{"formula": "Al diffusion along the Σ3 (110) twist grain boundary in bcc Mo", "xc": "DFT (r2SCAN)", "remark": "this method missed its lab check", "E_segr vs the solute in its ground-state site in bulk Mo (<0 = bound) [eV]": 0.02}